Calculated properties

Task: estimate the HSE06 ΔSCF result for an O atom (bonded to 2 Si at 1.62 to 1.69 Å with an angle of 154°; 2.2 Å from the defect's centre; 1.9 Å into the Si from the interface) at a Si vacancy (charge -1; spin moment 1 μB; 2.1 Å into the Si from the interface) in a stack of SiO$_{2}$ on silicon(001) strained 1.5% in biaxial tension (remark: atoms' shifts narrowly missed their lab check; one small model of the interface; the mean of any spin-split line; atoms move off their sites).
Answer: change in the same atom's O 1s binding energy on introducing the defect -1.06 eV

Task: estimate the CCSD(T)//ωB97X-D3(BJ) result for the gas-phase ion-pair formation e⁻ + MoCpH(CO) → MoH(CO)⁺ + Cp⁻ + e⁻ (remark: not checked against measurements; some of this molecule's thresholds have a large triples correction).
Answer: thermochemical threshold E$_{th}$(0 K) 9.49 eV

Task: estimate the PBEsol ΔSCF on r2SCAN+rVV10 geometries result for a surface O atom (bonded to Ir, and to Ti of the adsorbate; 0.8 Å above the adsorbate-free surface's top heavy atom) beside reacted TiI4 (split into I3Ti (on Ir and O) and I (on Ir)) on Ir(111), with a quarter layer of O in fcc hollows (2×2) (coverage 0.98 per nm²) (remark: its lab check passed, but had no case like this; other products may be lower).
Answer: O 1s BE (vs. E$_{F}$, one-point calibration to experiment) 529.81 eV

Q: What does PBEsol + Landauer transport give for F at the Σ9 (114)[1-10] symmetric tilt grain boundary in bcc W (interstitial, 4.69 solute atoms per nm²) (remark: the same calculation in r2SCAN missed its lab check on pure metals' clean boundaries; the solute changed the boundary's structure; may not be converged)?
A: The ΔRA relative to the clean boundary is 0.39 fΩ m², the specific resistance is 1.62 fΩ m², the electron reflection coefficient R (mean) is 60.6 % and the area-normalized Landauer conductance is 0.3742 ×10¹⁵ S/m².

Task: estimate the optB86b-vdW on r2SCAN geometries result for substitutional Al on the Si site in Ni$_{2}$Si (#62) (element-rich limits at μ$_{i}$ = μ$_{i}$(pure element) or where a vacancy formation energy reaches zero, other compounds neglected) (remark: not checked against measurements).
Answer: solution energy of Al under Ni-rich conditions, relative to bulk Al -1.68 eV and solution energy of Al under Si-rich conditions, relative to bulk Al -0.07 eV

Task: estimate the ωB97M-V/SMD//B3LYP-D4 result for the aqueous oxidation of the Si-H bond of Si-H at a corner of a ten-atom cage cut from silicon and capped with H, as on a (111) face (a cluster model of silicon) by ClO⁻ (3 further explicit waters, etchant at 1 mol/L, multistep oxidation) (remark: this method missed its lab check; only the oxidant's O transfer was searched, and its Cl transfer may be much faster).
Answer: gas-phase electronic energy term in the Gibbs free energy barrier ΔG‡ at 25 °C -45.9 kJ/mol, ΔΔG‡_solv (continuum model, 25 °C) 79.3 kJ/mol, contribution of the zero-point energy change to the free energy of activation at 25 °C 2.9 kJ/mol, thermal enthalpy correction to ΔG‡ (excluding ZPE) at 25 °C 1.2 kJ/mol and -TΔS term in the Gibbs free energy barrier at 25 °C 56.5 kJ/mol

Task: estimate the harmonic transition-state theory on optB88-vdW//rev-vdW-DF2 result for the reaction Al(CH$_{3}$)$_{3}$Cl* + Cu* → Al(CH$_{3}$)$_{2}$Cl* + Cu(CH$_{3}$)* on Al/Cu-terminated θ-CuAl$_{2}$(101) (remark: the same calculation in rev-vdW-DF2 missed its lab check on barriers; the barrier may be too low, as DFT didn't follow the whole path; a lower minimum lies just before the saddle).
Answer: 200 °C forward rate constant per site at unit coverages, log10(k/s⁻¹) 8.1, 300 °C forward rate constant per site at unit coverages, log10(k/s⁻¹) 8.9 and 400 °C forward rate constant per site at unit coverages, log10(k/s⁻¹) 9.4

Task: estimate the r2SCAN+rVV10 result for an F atom (bonded to C; F-C 1.36 Å; one of 3 alike) of intact adsorbed hexafluorobutadiene on pristine AlN(10$\bar{1}$0) (surface coverage 1.08 nm⁻²) (remark: at best metastable, as a reacted form is lower).
Answer: vertical offset Δz from the highest non-H atom of the pre-adsorption surface 2.0 angstrom

Task: estimate the binary-encounter-Bethe (BEB) theory on G0W0 levels//ωB97X-D3(BJ) result for gaseous (COF)2 (name: oxalyl fluoride) (remark: not checked against measurements).
Answer: total ionization cross section at an incident electron energy of 200 eV 7.12 Å², total ionization cross section at an incident electron energy of 500 eV 4.66 Å² and total ionization cross section at an incident electron energy of 1000 eV 2.96 Å²

Task: estimate the GGA-PBEsol result for the band of the Al-O stretch of OH bonded to Al and Hf (mixed with the Hf-O stretch of OH bonded to Al and Hf; Hf-O stretch of OH bonded to Hf and Si; one mode per cell) at the reacting site after the step Hf-O-H* + AlMe3 → Hf-O-AlMe2* + CH4 (earlier: HfCl4 binds at O-H and loses Cl as HCl, then H2O replaces the grafted group's Cl with OH, releasing HCl (three times)) on OH-terminated α-cristobalite SiO$_{2}$(101) with 4.9 single Si-OH groups per nm² (1.6 nm² surface cell) (remark: such values missed their lab check in r2SCAN+rVV10; the product may have lower forms; less sure, as it couples to atoms that were held).
Answer: harmonic normal-mode frequency 446 cm^-1

Task: estimate the RPBE//rev-vdW-DF2 result for the reaction CO* → C* + O* on Si-terminated tetragonal WSi2(112) precovered with 9.6 CO per nm² (supercell area of 1.24 nm²) (remark: the surface itself rearranges; an adsorbed state may be short-lived; the layer has a lower arrangement that the search missed; the search may have missed a lower arrangement of the layer; may include a further rebuilding of the surface; the layer is metastable; the reactant is unbound in this method, so this means little).
Answer: E$_{TS}$ − E$_{IS}$, with the adsorbed reactant as initial state 1.58 eV

Task: estimate the GGA-PBEsol result for the band of the C-H stretch of CH3 bonded to N (the 2nd highest in wavenumber of 7 such; 2 modes per cell) at the reacting site after the step Ta(NMe2)5 → Ta(NMe2)4* + NMe2* on clean Ru(0001) (1.0 nm² surface cell) (remark: such values missed their lab check in r2SCAN+rVV10; another conformer than in r2SCAN+rVV10; the product may have lower forms).
Answer: intensity-weighted band centre (harmonic) 3036 cm^-1